Calculated properties

| Compound | Symmetry | Case | Functional | Workfunction [eV] | experiment |
|---|---|---|---|---|---|
| Co5FeGa2 (1 1 4) | I4/mmm | - | r²SCAN | 4.81 | - |
| Sc3Ni3Al | Cmcm | (112) surface, no spin | r²SCAN | 3.71 | - |
| Ti2AsH | Cmcm | (011) surface | r²SCAN | 3.75 | - |
| Hf2Pt3Cu | P4mm | (110) surface | r²SCAN | 4.37 | - |
| KGdZn2Ge2 | P63/mmc | (0001) surface | r²SCAN | 1.14 | - |
| Ge4Pd2Th3 (0 0 1) | C2/m | - | r²SCAN | 3.81 | - |
| FeIr5 (1 3 1) | Cmmm | - | r2SCAN+rVV10 | 5.44 | - |
| Cr2S4Ti (2 0 -1) | C2/m | - | r²SCAN | 4.66 | - |
| PaZn3 (20-21) | P6_3/mmc | - | r²SCAN | 3.75 | - |
| Mn3Pd7 (0 1 0) | C2/m | - | r²SCAN | 4.57 | - |
| GeNbNi (1 1 2) | Pnma | treated as non-magnetic | r²SCAN | 4.65 | - |
| CuAl2-type iron distannide (3 1 2) | - | - | r²SCAN | 4.25 | - |
| Mo3Si4 (1 0 3) | I4/mmm | - | r²SCAN | 4.90 | - |
| Mg2Ga | P-62c | (10-10) surface | r²SCAN | 3.90 | - |
| NaPb2Pt (1 3 0) | Cmcm | - | r²SCAN | 3.65 | - |
| GeNiTi (1 0 1) | Pnma | treated as non-magnetic | r²SCAN | 4.14 | - |
| CaGa2Ni (0 1 0) | Cmcm | treated as non-magnetic | r²SCAN | 2.40 | - |
| Zr2Rh5Ga | P4/mmm | (113) surface | r²SCAN | 4.27 | - |
| Hf2Zn3 | Cmcm | (150) surface | r²SCAN | 3.78 | - |
| MnOs (2 1 1) | Pm-3m | - | r²SCAN | 4.32 | - |
| Au2ZrAl | Pmmn | (121) surface | r²SCAN | 4.43 | - |
| BaGe2Pt5 (1 0 3) | Immm | - | r²SCAN | 3.98 | - |
| N4YZr4 (1 0 1) | C2/m | - | r²SCAN | 2.76 | - |
| BaCo5As3 | Cmcm | (001) surface | r²SCAN | 2.34 | - |
| Ni | Fm-3m | (111) surface | r²SCAN | 4.89 | work function 5.2 eV ((111) face) |
| RbSn3Zn (0 1 0) | Cmcm | - | r²SCAN | 2.15 | - |
| Si2Th3 (3 1 0) | P4/mbm | - | r²SCAN | 3.32 | - |
| B2CoTa (4 1 0) | Pnma | treated as non-magnetic | r²SCAN | 4.53 | - |
| HfSiV (0 0 1) | P4/nmm | - | r²SCAN | 2.94 | - |
| AlAu2Sc (3 3 1) | Fm-3m | - | r²SCAN | 4.33 | - |
| cubic SrVO3 | Pm-3m | (210) surface | r²SCAN | 3.34 | - |
| Au2Ta (21-31) | P6/mmm | - | r²SCAN | 4.53 | - |